First-principles data

Calculations on Cr substituting for Bi (Cr_Bi) in hexagonal Bi2Si3O9 (space group P63/m) (1 out of 4) with DFT (PBEsol) yield a substitutional energy of 0.5 eV.
Calculations on Au substituting for Ru (Au_Ru) in L12 NbRu3 (1 out of 24) with r2SCAN+SOC yield a substitutional energy of -0.2 eV.
Calculations on Al substituting for Sn (Al_Sn) in monoclinic Pb4SnS4Se (space group C2) (1 out of 5) with optB88-vdW (remark: doubtful: the cells may differ in a second way, such as a distortion that only some of them made, so their differences needn't come from the stated change) yield a substitutional energy of -0.6 eV.
Calculations on Ge substituting for Ga in Sc3GaCN (space group P-3m1) (1 in 6) with DFT (PBEsol) yield a substitutional energy of -0.6 eV.
With r2SCAN meta-GGA, we obtain for S substituting for O (S_O) (site 3 of 3) in monoclinic Gd2Ge2O7 (space group C2/m) (1 out of 21) a substitutional energy of 2.7 eV.
Calculations on Zn substituting for Ag (Zn_Ag) in orthorhombic Fe2AgS3 (space group Cmce) (1 out of 4) with vdW-DF (remark: doubtful: it includes the strain energy of another functional's geometry) yield a substitutional energy of -0.5 eV.
Calculations on Ta substituting for W (Ta_W) (site 1 of 2) in rhombohedral Ca3WO6 (space group R-3) (1 out of 4) with r2SCAN+D3(BJ) yield a substitutional energy of 0.2 eV.
With N12, we obtain for Si substituting for As (next to 1 As and 3 Pd) in IrPd3As8 (space group R-3) (1 in 16) (remark: doubtful: it includes the strain energy of another functional's geometry) a substitutional energy of 0.4 eV.
With DFT (PBEsol), we obtain for Mo substituting for W (Mo_W) (site 1 of 2) in monoclinic W3O8 (space group P2/c) (1 out of 12) (remark: doubtful) a substitutional energy of 0.0 eV.
Calculations on Ti substituting for Sc in ScHfIr2 (space group P4/mmm) (1 in 8) with HSE06 hybrid DFT yield a substitutional energy of 0.9 eV.
With DFT (PBEsol), we obtain for Cu substituting for Hg (Cu_Hg) (next to 2 Se and 2 Te) in orthorhombic MgHg3Se2Te2 (space group Pmm2) (1 out of 12) a substitutional energy of 0.5 eV.
With DFT (PBEsol), we obtain for F substituting for O (5-fold site) in La2Cu2O5 (space group Cm) (1 in 20) a substitutional energy of -1.5 eV.
With MS1, we obtain for Hg substituting for Au (Hg_Au) in orthorhombic K2AuP (space group Cmcm) (1 out of 8) (remark: doubtful: it includes the strain energy of another functional's geometry) a substitutional energy of 1.2 eV.
With PET-MAD-S 1.6 (machine-learned potential), we obtain for Pb substituting for As (Pb_As) in cubic Cu3AsS4 (space group P-43m) (1 out of 4) a substitutional energy of -0.4 eV.
Calculations on Si substituting for Sb (Si_Sb) (site 1 of 3) in orthorhombic GaAl5As3Sb3 (space group Pmm2) (1 out of 6) with r2SCAN meta-GGA yield a substitutional energy of 1.2 eV.
Calculations on Nb substituting for Mo (Nb_Mo) in cubic Ta2WMo (space group F-43m) (1 out of 8) with DFT (PBEsol) yield a substitutional energy of 0.2 eV.